First-principles data

GaNi2Tm6 (Immm)
functional: r2SCAN
electrons per atom (filled shells, Ga 4p): 2.6
band centre from the Fermi level (filled shells, Ga 4p): -1.94 eV

Sn4Pt2Ba3 (C2/m)
functional: r2SCAN
electrons per atom (filled shells, Ba 5p): 6.0
band centre from the Fermi level (filled shells, Ba 5p): -13.95 eV
electrons per atom (filled shells, Pt 5d): 9.2
band centre from the Fermi level (filled shells, Pt 5d): -3.19 eV
electrons per atom (filled shells, Sn 5s): 1.6
band centre from the Fermi level (filled shells, Sn 5s): -7.30 eV

LuTeO3F (P21/m)
functional: r2SCAN
electrons per atom (filled shells, Lu 5d): 1.1
band centre from the valence band top (filled shells, Lu 5d): -3.47 eV
electrons per atom (filled shells, Lu 4f): 14
band centre from the valence band top (filled shells, Lu 4f): -1.81 eV
electrons per atom (filled shells, Te 5s): 1.3
band centre from the valence band top (filled shells, Te 5s): -7.91 eV

Sr2Pd3Ga4Sn (P-4m2)
functional: r2SCAN
electrons per atom (filled shells, Pd 4d): 9.4
band centre from the Fermi level (filled shells, Pd 4d): -3.27 eV
electrons per atom (filled shells, Ga 4s): 1.3
band centre from the Fermi level (filled shells, Ga 4s): -6.31 eV
electrons per atom (filled shells, Ga 4p): 2.3
band centre from the Fermi level (filled shells, Ga 4p): -2.73 eV

Ba2H3Cl (P-3m1)
functional: r2SCAN
electrons per atom (filled shells, Ba 5p): 6.0
band centre from the valence band top (filled shells, Ba 5p): -12.69 eV
electrons per atom (filled shells, H 1s): 1.6
band centre from the valence band top (filled shells, H 1s): -1.96 eV
electrons per atom (filled shells, Cl 3p): 5.8
band centre from the valence band top (filled shells, Cl 3p): -4.37 eV

Zr3Ru4Ga (P4/mmm)
functional: r2SCAN
electrons per atom (filled shells, Ga 4p): 2.1
band centre from the Fermi level (filled shells, Ga 4p): -3.58 eV

Cs4Sc3NpSe8 (R-3m)
functional: r2SCAN+rVV10
electrons per atom (filled shells, Cs 5p): 6.0
band centre from the valence band top (filled shells, Cs 5p): -9.86 eV
electrons per atom (filled shells, Sc 3d): 1.6
electrons per atom (filled shells, Np 6d): 2.0
electrons per atom (filled shells, Np 5f): 4.2
band centre from the valence band top (filled shells, Np 5f): -0.52 eV

VPd6Cu (P4/mmm)
functional: r2SCAN
electrons per atom (filled shells, V 3d): 3.7
band centre from the Fermi level (filled shells, V 3d): -2.11 eV
electrons per atom (filled shells, Pd 4d): 9.3
band centre from the Fermi level (filled shells, Pd 4d): -2.89 eV
electrons per atom (filled shells, Cu 3d): 9.8
band centre from the Fermi level (filled shells, Cu 3d): -1.97 eV